With r2SCAN, we obtain for MgRh<sub>2</sub>Ge<sub>2</sub> (P-3m1) a calculated density of 7.77 g/cm³, a formation energy with respect to competing phases of 127 meV per atom, a crystal binding energy relative to isolated atoms of 4.53 eV atom⁻¹ and a density of states at the Fermi energy of 0.45 per eV per atom.